Computed values

monoclinic Ga2PdBa2 in #12 | r²SCAN | Ba 5p PDOS per atom integrated over occupied states 5.9 | barium 5p band centre (filled states only, Fermi level at zero) -13.99 eV | Pd 4d PDOS per atom integrated over occupied states 9.4 | palladium 4d band centre (filled states only, Fermi level at zero) -3.16 eV | Ga 4s PDOS per atom integrated over occupied states 1.5 | gallium 4s band centre (filled states only, Fermi level at zero) -5.83 eV